formula & space group & method & remark & formation energy [eV per atom] \\
\hline
InGa$_7$Se$_8$ & P3m1, trigonal & PBEsol+D3(BJ) & doubtful: it includes the strain energy of another functional's geometry & -0.48 \\
InGaAlP$_3$ & Cm, monoclinic & RPBE & doubtful: it includes the strain energy of another functional's geometry & -0.42 \\
Zr$_2$CN & Pnma, orthorhombic & DFT-LDA & - & -1.47 \\
ZnTeO$_4$ & Pnma, orthorhombic & GGA-PBE & - & -0.98 \\